Relaxed structures from a DFT study of these cases:
- methoxo(methyl)bis(methylcyclopentadienyl)hafnium adsorbed on TiN(111), with a full layer of O in the places of the next N, and H on one O in three
- the reaction O-H* + Hf(MeCp)2Me(OMe) → O-Hf(MeCp)2(OMe)* + CH4 (Hf(MeCp)2Me(OMe) = methoxo(methyl)bis(methylcyclopentadienyl)hafnium) on TiN(111), with a full layer of O in the places of the next N, and H on one O in three
- the reaction O-H* + Hf(MeCp)2Me(OMe) → O-Hf(MeCp)2Me* + MeOH (Hf(MeCp)2Me(OMe) = methoxo(methyl)bis(methylcyclopentadienyl)hafnium) on TiN(111), with a full layer of O in the places of the next N, and H on one O in three

They can include metastable forms and reference structures, such as a clean host or a free molecule. Learned potentials proposed many of the starting structures, and made any amorphous part.

A slab (C14H27HfN63O43Ti84), relaxed in r2SCAN+rVV10 with the first 84 atoms held:
232
Lattice="13.6884 0 0 -6.8442 11.8545 0 0 0 32.5" pbc="T T F"
O 4.563 0 6
O 1.63 0.564 6
O 12.385 1.129 6
O 9.452 1.694 6
O 6.518 2.258 6
O 3.585 2.822 6
O 0.652 3.387 6
O -2.281 3.952 6
O 8.474 4.516 6
O 5.541 5.08 6
O 2.607 5.645 6
O -0.326 6.21 6
O -3.259 6.774 6
O 7.496 7.338 6
O 4.563 7.903 6
O 1.63 8.468 6
O -1.304 9.032 6
O -4.237 9.596 6
O 6.518 10.161 6
O 3.585 10.726 6
O 0.652 11.29 6
Ti 9.126 0 6.95
Ti 6.192 0.564 6.95
Ti 3.259 1.129 6.95
Ti 0.326 1.694 6.95
Ti 11.081 2.258 6.95
Ti 8.148 2.822 6.95
Ti 5.215 3.387 6.95
Ti 2.281 3.952 6.95
Ti -0.652 4.516 6.95
Ti 10.103 5.08 6.95
Ti 7.17 5.645 6.95
Ti 4.237 6.21 6.95
Ti 1.304 6.774 6.95
Ti -1.63 7.338 6.95
Ti -4.563 7.903 6.95
Ti 6.192 8.468 6.95
Ti 3.259 9.032 6.95
Ti 0.326 9.596 6.95
Ti -2.607 10.161 6.95
Ti -5.541 10.726 6.95
Ti 5.215 11.29 6.95
N 0 0 8.17
N 10.755 0.564 8.17
N 7.822 1.129 8.17
N 4.889 1.694 8.17
N 1.956 2.258 8.17
N -0.978 2.822 8.17
N 9.778 3.387 8.17
N 6.844 3.952 8.17
N 3.911 4.516 8.17
N 0.978 5.08 8.17
N -1.956 5.645 8.17
N 8.8 6.21 8.17
N 5.866 6.774 8.17
N 2.933 7.338 8.17
N 0 7.903 8.17
N -2.933 8.468 8.17
N 7.822 9.032 8.17
N 4.889 9.596 8.17
N 1.956 10.161 8.17
N -0.978 10.726 8.17
N -3.911 11.29 8.17
Ti 4.563 0 9.389
Ti 1.63 0.564 9.389
Ti 12.385 1.129 9.389
Ti 9.452 1.694 9.389
Ti 6.518 2.258 9.389
Ti 3.585 2.822 9.389
Ti 0.652 3.387 9.389
Ti -2.281 3.952 9.389
Ti 8.474 4.516 9.389
Ti 5.541 5.08 9.389
Ti 2.607 5.645 9.389
Ti -0.326 6.21 9.389
Ti -3.259 6.774 9.389
Ti 7.496 7.338 9.389
Ti 4.563 7.903 9.389
Ti 1.63 8.468 9.389
Ti -1.304 9.032 9.389
Ti -4.237 9.596 9.389
Ti 6.518 10.161 9.389
Ti 3.585 10.726 9.389
Ti 0.652 11.29 9.389
N 9.122 0.004 10.612
N 6.196 0.566 10.613
N 3.26 1.125 10.614
N 0.324 1.696 10.613
N 11.085 2.26 10.612
N 8.147 2.818 10.612
N 5.211 3.389 10.613
N 2.284 3.953 10.612
N -0.654 4.513 10.613
N 10.101 5.084 10.611
N 7.174 5.646 10.612
N 4.235 6.205 10.61
N 1.299 6.778 10.613
N -1.627 7.341 10.613
N 9.125 7.9 10.613
N 6.19 8.471 10.612
N 3.263 9.035 10.612
N 0.324 9.594 10.613
N -2.611 10.163 10.615
N -5.535 10.727 10.614
N 5.215 11.287 10.612
Ti 0.001 0.001 11.836
Ti 10.756 0.565 11.833
Ti 4.89 1.694 11.839
Ti 1.956 2.258 11.835
Ti -0.976 2.822 11.848
Ti 9.778 3.389 11.832
Ti 6.842 3.95 11.833
Ti 3.909 4.516 11.848
Ti 0.977 5.082 11.833
Ti -1.957 5.645 11.835
Ti 5.865 6.774 11.829
Ti 2.932 7.341 11.83
Ti -2.935 8.468 11.839
Ti 7.825 9.033 11.834
Ti 4.889 9.6 11.849
Ti 1.955 10.163 11.833
Ti -0.979 10.726 11.836
Ti 7.822 1.13 11.852
Ti 8.8 6.211 11.85
Ti -0.002 7.905 11.851
Ti -3.91 11.294 11.852
N 1.641 0.556 13.07
N 12.388 1.143 13.067
N 9.442 1.69 13.064
N 6.525 2.251 13.069
N 3.589 2.836 13.069
N 0.639 3.383 13.066
N -2.275 3.948 13.068
N 8.477 4.526 13.06
N 5.529 5.076 13.063
N 2.614 5.638 13.063
N -0.324 6.223 13.066
N -3.273 6.772 13.071
N 7.507 7.334 13.062
N 4.564 7.918 13.06
N 1.618 8.465 13.067
N -1.295 9.025 13.07
N -4.235 9.602 13.075
N 6.508 10.16 13.066
N 3.595 10.719 13.068
N 0.654 11.304 13.069
N -2.292 11.85 13.073
Ti 0.39 1.642 14.249
Ti 11.005 2.236 14.244
Ti 8.157 2.9 14.24
Ti 2.206 3.926 14.247
Ti -0.637 4.598 14.247
Ti 7.113 5.624 14.238
Ti 4.249 6.29 14.234
Ti 1.365 6.722 14.248
Ti 6.252 8.42 14.237
Ti 3.183 9.007 14.25
Ti 2.343 11.804 14.249
Ti 6.118 0.54 14.257
Ti 3.276 1.211 14.252
Ti 5.278 3.341 14.254
Ti 10.149 5.045 14.256
Ti -1.705 7.314 14.25
Ti -4.552 7.963 14.276
Ti 0.341 9.679 14.251
Ti -2.547 10.107 14.253
Ti -5.616 10.697 14.251
Ti 5.23 11.373 14.251
O 5.868 6.78 15.246
O 0.001 0.001 15.27
O 10.755 0.57 15.268
O 4.893 1.7 15.28
O 1.956 2.261 15.271
O 9.781 3.391 15.265
O 6.846 3.957 15.276
O 0.978 5.082 15.267
O -1.951 5.643 15.264
O 2.937 7.338 15.265
O -2.932 8.465 15.276
O 7.816 9.032 15.271
O 1.958 10.161 15.267
O -0.978 10.725 15.271
O 7.831 1.125 15.379
O -0.977 2.824 15.381
O 3.906 4.527 15.384
O 8.776 6.196 15.388
O 0.002 7.904 15.382
O 4.891 9.595 15.38
O -3.911 11.29 15.385
H 7.866 1.114 16.346
H -0.965 2.815 16.343
H 3.858 4.572 16.345
H 0.012 7.908 16.345
H 4.902 9.579 16.343
H -3.913 11.285 16.347
H 8.678 6.065 16.381
H 5.667 5.71 17.006
H 9.149 2.934 17.209
H 6.525 2.373 17.472
H -3.132 6.571 17.501
H 7.038 7.953 17.468
H 10.607 4.81 17.647
O 8.752 5.699 17.986
C 8.638 2.697 18.132
C 5.607 5.677 18.083
C 10.173 5.722 18.074
C 7.253 2.417 18.272
H 4.659 3.705 18.528
C 6.687 8 18.498
H 5.942 8.801 18.569
C 5.087 4.632 18.884
C 6.093 6.701 18.934
H -3.19 5.824 19.113
H 7.53 8.288 19.129
Hf 7.556 4.657 19.226
C 9.203 2.725 19.422
C 6.991 2.239 19.659
H 10.234 2.947 19.659
H 6.033 2 20.097
C 5.273 4.991 20.237
C 5.895 6.263 20.264
C 8.19 2.431 20.375
H 8.671 6.491 21.016
H 5.007 4.398 21.099
C 8.591 5.399 21.079
H 9.608 5 21.16
H 6.18 6.804 21.153
C 8.383 2.252 21.844
H 8.083 5.174 22.021
H 8.676 1.222 22.062
H 9.163 2.908 22.228
H 7.464 2.458 22.396

A slab (C14H27HfN63O43Ti84), relaxed in r2SCAN+rVV10 with the first 84 atoms held:
232
Lattice="13.6884 0 0 -6.8442 11.8545 0 0 0 32.5" pbc="T T F"
O 4.563 0 6
O 1.63 0.564 6
O 12.385 1.129 6
O 9.452 1.694 6
O 6.518 2.258 6
O 3.585 2.822 6
O 0.652 3.387 6
O -2.281 3.952 6
O 8.474 4.516 6
O 5.541 5.08 6
O 2.607 5.645 6
O -0.326 6.21 6
O -3.259 6.774 6
O 7.496 7.338 6
O 4.563 7.903 6
O 1.63 8.468 6
O -1.304 9.032 6
O -4.237 9.596 6
O 6.518 10.161 6
O 3.585 10.726 6
O 0.652 11.29 6
Ti 9.126 0 6.95
Ti 6.192 0.564 6.95
Ti 3.259 1.129 6.95
Ti 0.326 1.694 6.95
Ti 11.081 2.258 6.95
Ti 8.148 2.822 6.95
Ti 5.215 3.387 6.95
Ti 2.281 3.952 6.95
Ti -0.652 4.516 6.95
Ti 10.103 5.08 6.95
Ti 7.17 5.645 6.95
Ti 4.237 6.21 6.95
Ti 1.304 6.774 6.95
Ti -1.63 7.338 6.95
Ti -4.563 7.903 6.95
Ti 6.192 8.468 6.95
Ti 3.259 9.032 6.95
Ti 0.326 9.596 6.95
Ti -2.607 10.161 6.95
Ti -5.541 10.726 6.95
Ti 5.215 11.29 6.95
N 0 0 8.17
N 10.755 0.564 8.17
N 7.822 1.129 8.17
N 4.889 1.694 8.17
N 1.956 2.258 8.17
N -0.978 2.822 8.17
N 9.778 3.387 8.17
N 6.844 3.952 8.17
N 3.911 4.516 8.17
N 0.978 5.08 8.17
N -1.956 5.645 8.17
N 8.8 6.21 8.17
N 5.866 6.774 8.17
N 2.933 7.338 8.17
N 0 7.903 8.17
N -2.933 8.468 8.17
N 7.822 9.032 8.17
N 4.889 9.596 8.17
N 1.956 10.161 8.17
N -0.978 10.726 8.17
N -3.911 11.29 8.17
Ti 4.563 0 9.389
Ti 1.63 0.564 9.389
Ti 12.385 1.129 9.389
Ti 9.452 1.694 9.389
Ti 6.518 2.258 9.389
Ti 3.585 2.822 9.389
Ti 0.652 3.387 9.389
Ti -2.281 3.952 9.389
Ti 8.474 4.516 9.389
Ti 5.541 5.08 9.389
Ti 2.607 5.645 9.389
Ti -0.326 6.21 9.389
Ti -3.259 6.774 9.389
Ti 7.496 7.338 9.389
Ti 4.563 7.903 9.389
Ti 1.63 8.468 9.389
Ti -1.304 9.032 9.389
Ti -4.237 9.596 9.389
Ti 6.518 10.161 9.389
Ti 3.585 10.726 9.389
Ti 0.652 11.29 9.389
N 9.123 0.004 10.612
N 6.196 0.568 10.612
N 3.258 1.126 10.613
N 0.323 1.698 10.613
N 11.085 2.261 10.613
N 8.147 2.82 10.613
N 5.212 3.39 10.613
N 2.285 3.954 10.614
N -0.652 4.513 10.614
N 10.1 5.084 10.614
N 7.174 5.646 10.613
N 4.236 6.205 10.613
N 1.301 6.777 10.612
N -1.626 7.34 10.612
N 9.124 7.898 10.613
N 6.19 8.47 10.612
N 3.264 9.033 10.612
N 0.325 9.593 10.611
N -2.612 10.164 10.612
N -5.538 10.727 10.612
N 5.214 11.286 10.612
Ti 0 0.002 11.834
Ti 10.757 0.565 11.834
Ti 4.888 1.695 11.835
Ti 1.955 2.26 11.836
Ti 9.777 3.388 11.838
Ti 6.846 3.951 11.837
Ti 0.978 5.083 11.837
Ti -1.956 5.647 11.836
Ti 5.866 6.774 11.835
Ti 2.934 7.336 11.834
Ti -2.936 8.466 11.833
Ti 7.822 9.032 11.834
Ti 1.957 10.162 11.829
Ti -0.978 10.728 11.829
Ti 7.822 1.132 11.851
Ti -0.978 2.826 11.853
Ti 3.912 4.517 11.852
Ti 8.798 6.21 11.851
Ti 0 7.903 11.851
Ti 4.89 9.596 11.851
Ti -3.912 11.291 11.851
N 1.639 0.557 13.068
N 12.387 1.142 13.068
N 9.439 1.693 13.067
N 6.529 2.251 13.07
N 3.587 2.836 13.069
N 0.641 3.384 13.069
N -2.272 3.945 13.069
N 8.476 4.526 13.072
N 5.528 5.077 13.069
N 2.613 5.641 13.073
N -0.323 6.224 13.068
N -3.267 6.772 13.071
N 7.507 7.33 13.068
N 4.566 7.914 13.067
N 1.621 8.464 13.061
N -1.297 9.026 13.06
N -4.236 9.609 13.066
N 6.507 10.157 13.067
N 3.595 10.718 13.063
N 0.653 11.301 13.06
N -2.294 11.852 13.065
Ti 6.119 0.538 14.245
Ti 0.388 1.64 14.25
Ti 11.003 2.231 14.25
Ti -0.636 4.599 14.248
Ti 10.165 5.03 14.249
Ti 4.249 6.291 14.25
Ti -4.544 7.984 14.25
Ti 6.256 8.413 14.248
Ti 3.185 9.008 14.242
Ti 0.338 9.664 14.241
Ti -2.545 10.111 14.244
Ti -5.619 10.699 14.248
Ti 5.23 11.37 14.247
Ti 2.337 11.808 14.236
Ti 3.274 1.211 14.25
Ti 8.162 2.9 14.265
Ti 5.275 3.332 14.25
Ti 2.203 3.929 14.251
Ti 7.091 5.618 14.25
Ti 1.352 6.736 14.262
Ti -1.69 7.322 14.258
O 13.687 0 15.272
O 10.753 0.562 15.268
O 4.889 1.689 15.272
O 1.955 2.259 15.272
O 9.781 3.389 15.273
O 6.842 3.953 15.274
O 0.978 5.083 15.274
O -1.956 5.648 15.273
O 5.865 6.775 15.271
O 2.934 7.344 15.279
O -2.932 8.472 15.275
O 7.823 9.033 15.271
O 1.961 10.158 15.262
O -0.978 10.722 15.261
O 7.819 1.119 15.377
O -0.978 2.823 15.382
O 3.912 4.517 15.384
O 8.799 6.211 15.383
O 0.002 7.927 15.357
O 4.893 9.594 15.38
O -3.914 11.29 15.377
H 7.781 0.987 16.337
H -0.979 2.817 16.344
H 3.923 4.513 16.346
H 8.791 6.211 16.345
H 4.915 9.592 16.343
H -3.915 11.28 16.34
H 0.002 8.041 16.36
H 3.383 10.921 17.247
H 1.237 11.018 17.198
H -1.042 6.249 17.41
H -2.623 9.681 17.562
H 0.686 6.064 17.746
H 2.939 8.162 17.655
H -0.394 11.531 17.665
O -0.058 7.991 17.921
C 0.588 11.243 18.047
C -0.225 6.587 18.055
H -2.563 11.382 18.061
C 3.665 10.956 18.299
C -2.798 10.369 18.395
H 4.757 10.875 18.364
H 7.856 0.229 18.609
H -3.864 10.327 18.644
H 10.242 0.089 18.674
C 2.809 8.535 18.665
H -0.456 6.315 19.091
C 3.028 9.867 19.092
Hf 0.493 9.367 19.268
C -1.969 10.005 19.585
H -2.239 7.809 19.695
H 2.084 6.733 19.762
C 2.344 7.782 19.772
C -1.803 8.706 20.11
H 5.737 0.093 20.237
C -1.199 10.883 20.392
C 2.651 9.937 20.459
C 2.253 8.648 20.883
H 2.697 10.826 21.073
C -0.92 8.768 21.212
C -0.556 10.129 21.395
H -0.61 7.935 21.826
H 1.93 8.377 21.876
H 0.1 10.515 22.16

A slab (C14H27HfN63O43Ti84), relaxed in r2SCAN+rVV10 with the first 84 atoms held:
232
Lattice="13.6884 0 0 -6.8442 11.8545 0 0 0 32.5" pbc="T T F"
O 4.563 0 6
O 1.63 0.564 6
O 12.385 1.129 6
O 9.452 1.694 6
O 6.518 2.258 6
O 3.585 2.822 6
O 0.652 3.387 6
O -2.281 3.952 6
O 8.474 4.516 6
O 5.541 5.08 6
O 2.607 5.645 6
O -0.326 6.21 6
O -3.259 6.774 6
O 7.496 7.338 6
O 4.563 7.903 6
O 1.63 8.468 6
O -1.304 9.032 6
O -4.237 9.596 6
O 6.518 10.161 6
O 3.585 10.726 6
O 0.652 11.29 6
Ti 9.126 0 6.95
Ti 6.192 0.564 6.95
Ti 3.259 1.129 6.95
Ti 0.326 1.694 6.95
Ti 11.081 2.258 6.95
Ti 8.148 2.822 6.95
Ti 5.215 3.387 6.95
Ti 2.281 3.952 6.95
Ti -0.652 4.516 6.95
Ti 10.103 5.08 6.95
Ti 7.17 5.645 6.95
Ti 4.237 6.21 6.95
Ti 1.304 6.774 6.95
Ti -1.63 7.338 6.95
Ti -4.563 7.903 6.95
Ti 6.192 8.468 6.95
Ti 3.259 9.032 6.95
Ti 0.326 9.596 6.95
Ti -2.607 10.161 6.95
Ti -5.541 10.726 6.95
Ti 5.215 11.29 6.95
N 0 0 8.17
N 10.755 0.564 8.17
N 7.822 1.129 8.17
N 4.889 1.694 8.17
N 1.956 2.258 8.17
N -0.978 2.822 8.17
N 9.778 3.387 8.17
N 6.844 3.952 8.17
N 3.911 4.516 8.17
N 0.978 5.08 8.17
N -1.956 5.645 8.17
N 8.8 6.21 8.17
N 5.866 6.774 8.17
N 2.933 7.338 8.17
N 0 7.903 8.17
N -2.933 8.468 8.17
N 7.822 9.032 8.17
N 4.889 9.596 8.17
N 1.956 10.161 8.17
N -0.978 10.726 8.17
N -3.911 11.29 8.17
Ti 4.563 0 9.389
Ti 1.63 0.564 9.389
Ti 12.385 1.129 9.389
Ti 9.452 1.694 9.389
Ti 6.518 2.258 9.389
Ti 3.585 2.822 9.389
Ti 0.652 3.387 9.389
Ti -2.281 3.952 9.389
Ti 8.474 4.516 9.389
Ti 5.541 5.08 9.389
Ti 2.607 5.645 9.389
Ti -0.326 6.21 9.389
Ti -3.259 6.774 9.389
Ti 7.496 7.338 9.389
Ti 4.563 7.903 9.389
Ti 1.63 8.468 9.389
Ti -1.304 9.032 9.389
Ti -4.237 9.596 9.389
Ti 6.518 10.161 9.389
Ti 3.585 10.726 9.389
Ti 0.652 11.29 9.389
N 9.123 0.004 10.613
N 6.196 0.567 10.613
N 3.259 1.125 10.612
N 0.323 1.697 10.613
N 11.085 2.259 10.613
N 8.147 2.819 10.613
N 5.212 3.39 10.613
N 2.285 3.953 10.613
N -0.653 4.512 10.612
N 10.1 5.083 10.612
N 7.174 5.646 10.613
N 4.236 6.206 10.612
N 1.3 6.777 10.612
N -1.627 7.341 10.612
N 9.125 7.9 10.613
N 6.189 8.471 10.612
N 3.262 9.034 10.612
N 0.325 9.594 10.612
N -2.61 10.165 10.613
N -5.537 10.728 10.613
N 5.213 11.287 10.613
Ti 13.686 0.001 11.835
Ti 10.755 0.565 11.837
Ti 4.888 1.696 11.834
Ti 1.956 2.258 11.833
Ti 9.777 3.387 11.834
Ti 6.845 3.951 11.835
Ti 0.977 5.082 11.832
Ti -1.956 5.647 11.831
Ti 5.867 6.773 11.832
Ti 2.931 7.339 11.831
Ti -2.933 8.47 11.834
Ti 7.821 9.032 11.833
Ti 1.955 10.162 11.834
Ti -0.977 10.726 11.834
Ti 7.822 1.13 11.853
Ti -0.978 2.824 11.852
Ti 3.911 4.517 11.851
Ti 8.8 6.211 11.851
Ti 0 7.904 11.85
Ti 4.888 9.598 11.851
Ti -3.911 11.292 11.852
N 1.638 0.56 13.066
N 12.385 1.14 13.069
N 9.441 1.69 13.07
N 6.527 2.251 13.068
N 3.587 2.835 13.068
N 0.641 3.384 13.065
N -2.274 3.945 13.066
N 8.476 4.529 13.068
N 5.529 5.077 13.067
N 2.616 5.638 13.067
N -0.324 6.225 13.065
N -3.27 6.771 13.068
N 7.506 7.33 13.066
N 4.564 7.914 13.063
N 1.617 8.463 13.066
N -1.296 9.027 13.07
N -4.232 9.608 13.066
N 6.506 10.158 13.066
N 3.594 10.719 13.068
N 0.655 11.303 13.069
N -2.292 11.851 13.068
Ti 6.115 0.54 14.25
Ti 0.382 1.643 14.247
Ti 5.276 3.335 14.25
Ti 2.204 3.925 14.248
Ti -0.636 4.599 14.244
Ti 7.092 5.621 14.25
Ti 4.252 6.291 14.248
Ti 1.366 6.722 14.249
Ti -1.707 7.314 14.249
Ti -4.549 7.985 14.25
Ti 6.252 8.417 14.242
Ti 3.181 9.007 14.245
Ti 0.342 9.678 14.249
Ti -5.609 10.703 14.24
Ti 3.274 1.205 14.254
Ti 11.007 2.234 14.25
Ti 8.164 2.904 14.25
Ti 10.166 5.028 14.25
Ti -2.547 10.112 14.26
Ti 5.231 11.367 14.253
Ti 2.344 11.803 14.251
O -0.001 0.001 15.276
O 10.759 0.564 15.285
O 4.889 1.696 15.269
O 1.953 2.257 15.275
O 9.778 3.388 15.271
O 6.845 3.953 15.269
O 0.977 5.081 15.267
O -1.955 5.647 15.266
O 5.866 6.776 15.268
O 2.934 7.339 15.266
O -2.934 8.467 15.27
O 7.82 9.035 15.272
O 1.958 10.16 15.27
O -0.974 10.727 15.269
O 7.822 1.13 15.383
O -0.978 2.843 15.367
O 3.91 4.518 15.381
O 8.8 6.21 15.382
O 0.001 7.903 15.38
O 4.88 9.579 15.369
O -3.902 11.29 15.363
H 7.812 1.133 16.345
H -0.979 2.902 16.334
H 3.91 4.525 16.343
H 8.802 6.202 16.344
H 0.003 7.899 16.343
H 4.861 9.497 16.332
H -3.989 11.314 16.336
H 6.802 9.662 17.25
H -5.471 11.656 17.223
H 11.903 1.355 17.402
H 0.811 2.127 17.406
H 4.491 11.029 17.672
C 6.273 9.775 18.187
C -5.048 11.551 18.225
C 12.468 1.715 18.252
C 0.141 2.109 18.257
H -4.576 10.57 18.328
H 2.544 0.479 18.384
C 5.07 10.49 18.409
H 8.522 8.35 18.704
H 2.619 2.681 19.3
C 6.721 9.247 19.426
C 11.995 1.796 19.585
C 0.51 2.449 19.584
C 7.938 8.402 19.623
Hf 6.842 11.803 19.57
C 4.783 10.424 19.797
H 10.994 1.566 19.917
H 7.658 7.382 19.901
C 1.85 2.93 20.032
H 1.852 4.016 20.157
H 3.927 10.858 20.29
C -0.63 2.255 20.397
H 8.586 8.791 20.412
C 5.794 9.649 20.412
H 2.131 2.481 20.987
O -5.898 11.701 21.25
H -0.664 2.391 21.468
H 5.86 9.428 21.467
H -4.326 10.917 22.297
C -5.408 11.069 22.384
H 7.814 10.088 22.54
H -5.593 11.677 23.278

A slab (C14H27HfN63O43Ti84), relaxed in r2SCAN+rVV10 with the first 84 atoms held:
232
Lattice="13.6884 0 0 -6.8442 11.8545 0 0 0 32.5" pbc="T T F"
O 4.563 0 6
O 1.63 0.564 6
O 12.385 1.129 6
O 9.452 1.694 6
O 6.518 2.258 6
O 3.585 2.822 6
O 0.652 3.387 6
O -2.281 3.952 6
O 8.474 4.516 6
O 5.541 5.08 6
O 2.607 5.645 6
O -0.326 6.21 6
O -3.259 6.774 6
O 7.496 7.338 6
O 4.563 7.903 6
O 1.63 8.468 6
O -1.304 9.032 6
O -4.237 9.596 6
O 6.518 10.161 6
O 3.585 10.726 6
O 0.652 11.29 6
Ti 9.126 0 6.95
Ti 6.192 0.564 6.95
Ti 3.259 1.129 6.95
Ti 0.326 1.694 6.95
Ti 11.081 2.258 6.95
Ti 8.148 2.822 6.95
Ti 5.215 3.387 6.95
Ti 2.281 3.952 6.95
Ti -0.652 4.516 6.95
Ti 10.103 5.08 6.95
Ti 7.17 5.645 6.95
Ti 4.237 6.21 6.95
Ti 1.304 6.774 6.95
Ti -1.63 7.338 6.95
Ti -4.563 7.903 6.95
Ti 6.192 8.468 6.95
Ti 3.259 9.032 6.95
Ti 0.326 9.596 6.95
Ti -2.607 10.161 6.95
Ti -5.541 10.726 6.95
Ti 5.215 11.29 6.95
N 0 0 8.17
N 10.755 0.564 8.17
N 7.822 1.129 8.17
N 4.889 1.694 8.17
N 1.956 2.258 8.17
N -0.978 2.822 8.17
N 9.778 3.387 8.17
N 6.844 3.952 8.17
N 3.911 4.516 8.17
N 0.978 5.08 8.17
N -1.956 5.645 8.17
N 8.8 6.21 8.17
N 5.866 6.774 8.17
N 2.933 7.338 8.17
N 0 7.903 8.17
N -2.933 8.468 8.17
N 7.822 9.032 8.17
N 4.889 9.596 8.17
N 1.956 10.161 8.17
N -0.978 10.726 8.17
N -3.911 11.29 8.17
Ti 4.563 0 9.389
Ti 1.63 0.564 9.389
Ti 12.385 1.129 9.389
Ti 9.452 1.694 9.389
Ti 6.518 2.258 9.389
Ti 3.585 2.822 9.389
Ti 0.652 3.387 9.389
Ti -2.281 3.952 9.389
Ti 8.474 4.516 9.389
Ti 5.541 5.08 9.389
Ti 2.607 5.645 9.389
Ti -0.326 6.21 9.389
Ti -3.259 6.774 9.389
Ti 7.496 7.338 9.389
Ti 4.563 7.903 9.389
Ti 1.63 8.468 9.389
Ti -1.304 9.032 9.389
Ti -4.237 9.596 9.389
Ti 6.518 10.161 9.389
Ti 3.585 10.726 9.389
Ti 0.652 11.29 9.389
N 9.122 0.004 10.613
N 6.196 0.567 10.612
N 3.258 1.126 10.613
N 0.324 1.696 10.613
N 11.085 2.26 10.612
N 8.147 2.819 10.612
N 5.211 3.39 10.614
N 2.284 3.952 10.613
N -0.652 4.512 10.612
N 10.1 5.084 10.611
N 7.173 5.647 10.612
N 4.236 6.205 10.612
N 1.3 6.777 10.612
N -1.626 7.341 10.612
N 9.124 7.901 10.612
N 6.189 8.471 10.613
N 3.263 9.035 10.613
N 0.325 9.594 10.612
N -2.611 10.165 10.613
N -5.537 10.727 10.614
N 5.214 11.287 10.613
Ti 0 0 11.839
Ti 10.755 0.565 11.835
Ti 4.888 1.694 11.835
Ti 1.955 2.258 11.836
Ti -0.977 2.822 11.85
Ti 9.779 3.387 11.831
Ti 6.843 3.951 11.833
Ti 3.908 4.517 11.849
Ti 0.978 5.082 11.835
Ti -1.954 5.645 11.831
Ti 8.798 6.212 11.849
Ti 5.866 6.774 11.834
Ti 2.934 7.339 11.831
Ti 0 7.906 11.849
Ti -2.934 8.47 11.834
Ti 7.822 9.034 11.836
Ti 1.956 10.164 11.833
Ti -0.977 10.728 11.834
Ti 7.821 1.131 11.852
Ti 4.889 9.599 11.852
Ti -3.911 11.294 11.851
N 1.638 0.557 13.072
N 12.387 1.143 13.07
N 9.44 1.691 13.068
N 6.527 2.251 13.069
N 3.588 2.836 13.069
N 0.639 3.383 13.069
N -2.273 3.945 13.065
N 8.473 4.527 13.06
N 5.531 5.077 13.068
N 2.617 5.637 13.066
N -0.324 6.223 13.064
N -3.269 6.774 13.059
N 7.504 7.332 13.066
N 4.564 7.917 13.066
N 1.619 8.465 13.065
N -1.294 9.026 13.065
N -4.237 9.605 13.07
N 6.508 10.158 13.071
N 3.594 10.719 13.069
N 0.654 11.305 13.068
N -2.294 11.851 13.069
Ti 11.005 2.236 14.25
Ti 8.162 2.906 14.249
Ti 2.204 3.927 14.249
Ti -0.639 4.596 14.247
Ti 10.146 5.047 14.237
Ti 4.251 6.291 14.247
Ti 1.364 6.721 14.243
Ti -1.705 7.311 14.241
Ti 6.254 8.417 14.248
Ti 3.181 9.007 14.248
Ti 0.34 9.681 14.245
Ti -2.548 10.109 14.247
Ti 6.114 0.541 14.252
Ti 3.273 1.21 14.252
Ti 0.386 1.643 14.257
Ti 5.279 3.338 14.251
Ti 7.112 5.626 14.254
Ti -4.553 7.96 14.259
Ti -5.615 10.697 14.255
Ti 5.23 11.373 14.251
Ti 2.343 11.803 14.251
O 0 -0.001 15.272
O 10.755 0.568 15.27
O 4.889 1.696 15.27
O 1.956 2.261 15.272
O 9.777 3.392 15.263
O 6.845 3.955 15.273
O 0.975 5.084 15.27
O -1.956 5.652 15.262
O 5.861 6.776 15.259
O 2.932 7.34 15.269
O -2.934 8.466 15.26
O 7.824 9.028 15.282
O 1.955 10.161 15.27
O -0.979 10.724 15.268
O 7.822 1.133 15.384
O -0.982 2.83 15.388
O 3.91 4.518 15.383
O 8.805 6.197 15.372
O 0.007 7.907 15.382
O 4.888 9.598 15.383
O -3.906 11.287 15.388
H 7.823 1.139 16.346
H 3.901 4.509 16.345
H 0.082 7.933 16.341
H 4.881 9.605 16.345
H -0.992 2.851 16.353
H 8.799 6.115 16.382
H -3.881 11.284 16.351
H 10.847 4.339 16.98
H -1.895 8.127 17.367
H 6.585 5.87 17.532
H 7.186 7.533 17.544
H -4.44 8.859 17.474
H 8.549 3.324 18.021
C 11.092 4.414 18.027
H -0.776 5.688 18.026
O 8.589 6.051 17.951
C 7.264 6.558 18.041
C -2.439 8.306 18.28
C -3.795 8.718 18.333
C -1.524 5.147 18.587
H 9.408 1.946 18.723
C 9.12 2.988 18.889
C 10.333 3.84 19.073
H 6.954 6.657 19.085
Hf -3.596 6.365 19.244
C -1.963 8.215 19.612
H 7.378 9.06 19.573
C -4.171 8.856 19.686
H 8.471 3.018 19.765
H -0.966 7.933 19.913
C -1.615 5.029 19.996
C 8.214 9.376 20.197
H -5.465 10.47 20.199
C 10.943 4.228 20.291
C -3.035 8.525 20.474
H -0.948 5.472 20.72
H 8.318 5.12 21.037
C 8.813 6.097 21.072
H 8.028 6.857 21.124
H 8.026 9.05 21.22
H 10.598 3.964 21.279
H -3.006 8.527 21.554
H 9.358 6.143 22.02
